Compound & Case & Theory & Remark & Result \\
\hline
F on an interstitial site at the (113) twin boundary in C54-structured TiSi2 & most stable site, one solute atom per 0.72 nm², with a the shortest axis and c the longest & r²SCAN & - & shortest F-Ti distance from the solute 1.97 Å; Bader charge of the F solute -0.83 e; Voronoi volume of the F solute 13.0 Å³ \\
interstitial F at the coincidence interface of Si-terminated NiSi2(111) with Ti-terminated TiN(111) & most stable site, one solute atom per 0.88 nm², matched at 7:12 surface cells, rotated by 10.9°, TiN strained by -2.8% and -2.8% & r²SCAN & an idealized interface, with no sites tried inside the TiN & shortest F-Ti distance from the solute 1.97 Å; shortest F-Ni distance from the solute 2.49 Å; shortest F-N distance from the solute 2.64 Å; shortest F-Si distance from the solute 2.65 Å; Bader charge of the F solute -0.83 e; Hirshfeld magnetic moment of the F solute 0.00 μB \\
F in an interstitial site at the coincidence boundary between TiSi2(001) (C54 phase) and TiN(111) (Ti-terminated) & most stable site, one solute atom per 1.38 nm², matched at 7:19 surface cells, rotated by 4.2°, TiN strained by -3.1% and -3.6%, with a the shortest axis and c the longest & r²SCAN & an idealized interface, with no sites tried inside the TiN; may not be fully relaxed; the host has moments that may be an artifact; the interface was relaxed in a higher electronic state & shortest F-Ti distance from the solute 2.06 Å; shortest F-Si distance from the solute 2.75 Å; shortest F-N distance from the solute 2.83 Å; Bader charge of the F solute -0.86 e; Hirshfeld magnetic moment of the F solute 0.02 μB; Voronoi volume of the F solute 12.8 Å³ \\
interstitial F at the metastable form of the coincidence interface of C54 TiSi2(001) with N-terminated wurtzite AlN(000-1) & most stable site, one solute atom per 0.79 nm², matched at 4:9 surface cells, rotated by 0.1°, AlN strained by 2.5% and 1.9%, with a the shortest axis and c the longest & r²SCAN & an idealized interface, with no sites tried inside the AlN; the clean interface may be only metastable & shortest F-Ti distance from the solute 1.99 Å; shortest F-Al distance from the solute 2.40 Å; shortest F-Si distance from the solute 2.45 Å; shortest F-N distance from the solute 2.63 Å; Bader charge of the F solute -0.83 e; Hirshfeld magnetic moment of the F solute 0.00 μB \\
F at the Ir(111)/TiN(111) coincidence interface with Ti-terminated TiN & energetically preferred site, 1.02 nm² of interface per solute atom, 16:13 surface cells matched at 13.9°, mismatch strain of 0.8% and 0.8% taken up by TiN & r²SCAN & an idealized interface, with no sites tried inside the TiN & shortest F-Ti distance from the solute 1.96 Å; shortest F-N distance from the solute 2.38 Å; shortest F-Ir distance from the solute 2.61 Å; Bader charge of the F solute -0.79 e; Voronoi volume of the F solute 10.1 Å³ \\